[DFT-PBEsol] theta-Al2O3 (C2/m), neutral Al vacancy (6-fold site), 30-atom cell: average outward relaxation of the first-neighbor shell around the defect = 0.205 Å, max. displacement of host atoms = 0.362 Å
[DFT-PBE] ordered Hf0.75Ti0.25C (#166), neutral V_{Hf} (site 1 of 2), 32-atom cell: average outward relaxation of the first-neighbor shell around the defect = 0.079 Å, max. displacement of host atoms = 0.087 Å